DFT results

According to AM05, a Mo atom occupying a W lattice site (MoW) in TiWP2 (titanium tungsten phosphide) (space group P-3m1) (1 in 9) (remark: doubtful: it includes the strain energy of another functional's geometry) has a substitution energy of -0.43 eV. At the r²SCAN level, a Zn atom occupying a Co lattice site (ZnCo) in Co2HfSi2 (cobalt hafnium silicide) (space group I4/mmm) (1 in 10) shows a substitution energy of 1.63 eV. At the HSE level, Ga substituting for Si in Pt2Co2SiGe (space group P4mm) (1 in 4) (remark: doubtful: it includes the strain energy of another functional's geometry) shows a substitution energy of -0.27 eV. At the r²SCAN+D3(BJ)-ATM level, Sb substituting for As (site 3 of 3) in Ga7P2As5 (space group I-4m2) (1 in 10) shows a substitution energy of 0.77 eV. At the GGA-PBEsol level, a Cu atom occupying a Co lattice site (CuCo) in Y-Co-Zn compound Y2Co2Zn (space group Immm) (1 in 12) (remark: doubtful: it relaxed to a cell whose proportions differ from the given one's by over 8%) shows a substitution energy of -0.04 eV. According to rev-vdW-DF2, Lu substituting for Y (14-fold site) in Y6NiIn2 (space group P-62m) (1 in 18) (remark: doubtful: it includes the strain energy of another functional's geometry) has a substitution energy of 0.02 eV. At the rVV10 level, an In atom occupying a Sn lattice site (InSn) in Sr2SnI6 (strontium tin iodide) (space group R-3m) (1 in 4) shows a substitution energy of 0.50 eV. At the GGA-PBEsol level, a La atom occupying a Ca lattice site (LaCa) in α-ThSi2-type calcium disilicide (1 in 10) shows a substitution energy of -0.93 eV. At the r²SCAN+SOC level, a N atom occupying a S lattice site (NS) (next to 1 Hg and 3 Zn) in HgZnSSe (space group Cm) (1 in 9) (remark: doubtful: it includes the strain energy of another functional's geometry) shows a substitution energy of 3.32 eV. At the r²SCAN+rVV10 level, a Zn atom occupying an In lattice site (ZnIn) (site 8 of 8) in Mg-In-Ga compound Mg2In4Ga (space group P1) (1 in 16) (remark: doubtful: it includes the strain energy of another functional's geometry) shows a substitution energy of 0.28 eV. According to MACE-MPA-0 (machine-learned potential), Cd substituting for Ga in LaAuGa2Al4 (space group P4/mmm) (1 in 8) has a substitution energy of 0.79 eV. At the r²SCAN+SOC level, a Zr atom occupying a Nb lattice site (Zr(Nb)) in Ti-Nb-V compound TiNbV4 (space group F-43m) (1 in 4) shows a substitution energy of 0.46 eV. According to PET-OMat-S (machine-learned potential), a W atom occupying a Mo lattice site (W(Mo)) (next to 7 Mo, 6 Nb and 1 V) in Nb-V-Mo compound NbVMo3 (space group C2/c) (1 in 18) has a substitution energy of 0.00 eV. According to MS1, Ag substituting for Mo in Mo (space group Im-3m) (1 in 32) (remark: doubtful: it includes the strain energy of another functional's geometry) has a substitution energy of 1.70 eV. According to PBEsol+D3(BJ), a Mg atom occupying a Na lattice site (MgNa) in sodium hexafluorobismuthate (space group R-3) (1 in 4) (remark: doubtful: it includes the strain energy of another functional's geometry) has a substitution energy of -3.01 eV. According to GGA-PBEsol, a Sn atom occupying a Sb lattice site (SnSb) (next to 4 Ga and 2 Sb) in In2Ga3Sb5 (indium gallium antimonide) (space group F222) (1 in 15) has a substitution energy of -0.01 eV.